DFT results

[HSE06 ΔSCF on r²SCAN+rVV10 geometries] hydroxylated α-cristobalite SiO2(101) (single silanols, 4.9 OH/nm²), C atom (bonded to H, 2 C and Y; one of 15 alike) of intact adsorbed YCp3, coverage 0.61 per nm² (remark: its lab check passed, but had no case like this): EB(C 1s) (adsorbate-free surface E_vac = 0, calibrated to one experimental line) = 289.15 eV
[PBEsol ΔSCF on r²SCAN+rVV10 geometries] bare Mo(110), C atom (in CH3; bonded to 3 H, and to 3 Mo of the surface; one of 2 alike) of reacted InMe3 (split into CH3In (on Mo) and 2 × CH3 (on Mo)), coverage 0.89 per nm² (remark: its lab check passed, but had no case like this; other products may be lower): Fermi-referenced C 1s XPS binding energy calibrated to a single measured peak = 284.30 eV
[r²SCAN ΔSCF on r²SCAN+rVV10 geometries] clean Cu(111), C atom (bonded to 3 H and N; one of 6 alike) of intact adsorbed SiH(NMe2)3, coverage 1.14 per nm² (remark: its lab check passed, but had no case like this): Fermi-referenced C 1s XPS binding energy calibrated to a single measured peak = 285.60 eV
[PBEsol ΔSCF on r²SCAN+rVV10 geometries] amorphous Al2O3 surface with OH at an areal density of 7.2 nm⁻², C atom (bonded to 2 H and 2 C; C-C 1.48 to 1.52 Å) of intact adsorbed butanal, coverage 0.90 per nm² (remark: one small patch, and a learned potential made the glass; the surface is metastable, as it has a lower form; less sure, as electrons probably drifted into a level that the hole pulls down): EB(C 1s) (adsorbate-free surface E_vac = 0, calibrated to one experimental line) = 291.25 eV
[PBEsol ΔSCF on r²SCAN+rVV10 geometries] hydrogen-passivated Si0.5Ge0.5(100)-2×1 surface (one H on each dimer atom), C atom (in C2H5; bonded to 3 H and C) of reacted C2H4 (turned into C2H5 (with H from the slab, on Si)), coverage 0.82 per nm² (remark: one random arrangement of the alloy; other products may be lower): EB(C 1s) (adsorbate-free surface E_vac = 0, calibrated to one experimental line) = 289.39 eV
[r²SCAN ΔSCF on r²SCAN+rVV10 geometries] (2×1)-reconstructed Si(100) surface with each dimer atom capped by one Cl, C atom (in CH3; bonded to 3 H, and to Si of the surface) of reacted AlMe2Cl (split into CH3AlCl2 (with Cl from the slab, with no bond to the surface) and CH3 (on Si)), coverage 0.85 per nm² (remark: its lab check passed, but had no case like this; other products may be lower): EB(C 1s) (adsorbate-free surface E_vac = 0, calibrated to one experimental line) = 289.44 eV
[PBEsol ΔSCF on r²SCAN+rVV10 geometries] pristine (-111) facet of m-HfO2, C atom (in CHO2; bonded to H and 2 O) of reacted HCOOH (split into CHO2 (on Hf) and H (on O)), coverage 0.76 per nm² (remark: its lab check passed, but had no case like this; other products may be lower; less sure, as electrons probably drifted into a level that the hole pulls down): EB(C 1s) (adsorbate-free surface E_vac = 0, calibrated to one experimental line) = 293.93 eV
[PBEsol ΔSCF on r²SCAN+rVV10 geometries] clean Ru(0001), C atom (bonded to 3 H and C; one of 3 alike) of intact adsorbed (2,4-dimethylpentadienyl)(ethylcyclopentadienyl)ruthenium, coverage 0.99 per nm² (remark: its lab check passed, but had no case like this; partly dissociated, with a bond stretched by over 18%): Fermi-referenced C 1s XPS binding energy calibrated to a single measured peak = 284.98 eV
[r²SCAN ΔSCF on r²SCAN+rVV10 geometries] AlN(10-10), with one NH2 on each top Al and one H on each top N, C atom (in C3H9AlNO; bonded to 3 H and C; one of 2 alike) of the adsorbed product of the step N-AlMe(OiPr)* + NH3 → N-Al(NH2)(OiPr)* + CH4 (earlier: AlMe2(OiPr) monomer binds at N-H and loses Me as CH4), coverage 1.08 per nm² (remark: its lab check passed, but had no case like this; the product may have lower forms): EB(C 1s) (adsorbate-free surface E_vac = 0, calibrated to one experimental line) = 289.37 eV
[RPBE ΔSCF on r²SCAN+rVV10 geometries] gaseous tert-butylamine (tBuNH2), C atom (bonded to 3 H and C; one of 3 alike), isolated molecule: C 1s CEBE (vs. vacuum, calibrated to one measured line) = 290.31 eV, carbon 1s core-electron binding energy shift (ΔCEBE) from C bonded to 4 H in gaseous CH4 = -0.54 eV
[r²SCAN ΔSCF on r²SCAN+rVV10 geometries] NiAl(110) (clean surface), C atom (in a molecule with no bond to the surface; bonded to 2 H and 2 C; one of 2 alike) of intact adsorbed Ru(EtCp)2, coverage 1.08 per nm² (remark: its lab check passed, but had no case like this; the hole is probably overscreened in this small cell): Fermi-referenced C 1s XPS binding energy calibrated to a single measured peak = 285.23 eV
[PBEsol ΔSCF on r²SCAN+rVV10 geometries] NH2/NH-terminated β-Si3N4(0001) with 6.0 NH2 nm⁻² and 6.0 NH nm⁻², C atom (in CH3O3S, which has no bond to the surface; bonded to 3 H and S) of reacted MeSO3H (split into CH3O3S (with no bond to the surface) and H (on N)), coverage 0.67 per nm² (remark: its lab check passed, but had no case like this; other products may be lower): EB(C 1s) (adsorbate-free surface E_vac = 0, calibrated to one experimental line) = 289.54 eV
[RPBE ΔSCF on r²SCAN+rVV10 geometries] clean Ir(111), C atom (bonded to 3 H and Ga; C-Ga 1.95 Å; one of 2 alike) of intact adsorbed GaMe3, coverage 0.98 per nm² (remark: its lab check passed, but had no case like this; at best metastable, as a reacted form is lower): Fermi-referenced C 1s XPS binding energy calibrated to a single measured peak = 283.57 eV
[PBEsol ΔSCF on r²SCAN+rVV10 geometries] gaseous hexafluoroethane (C2F6), C atom (bonded to 3 F and C; one of 2 alike), isolated molecule: C 1s CEBE (vs. vacuum, calibrated to one measured line) = 299.43 eV, carbon 1s core-electron binding energy shift (ΔCEBE) from C bonded to 4 H in gaseous CH4 = 8.59 eV
[HSE06 ΔSCF on r²SCAN+rVV10 geometries] gaseous ethylamine (EtNH2), C atom (bonded to 3 H and C), isolated molecule: C 1s CEBE (vs. vacuum, calibrated to one measured line) = 290.61 eV, carbon 1s core-electron binding energy shift (ΔCEBE) from C bonded to 4 H in gaseous CH4 = -0.23 eV
[RPBE ΔSCF on r²SCAN+rVV10 geometries] bare NiSi(010), in the setting Pnma, whose b is the shortest axis, C atom (bonded to 3 H and N; one of 2 alike) of intact adsorbed HNMe2, coverage 0.89 per nm² (remark: its lab check passed, but had no case like this; the thin slab distorts; the surface is metastable, as it has a lower form): Fermi-referenced C 1s XPS binding energy calibrated to a single measured peak = 286.30 eV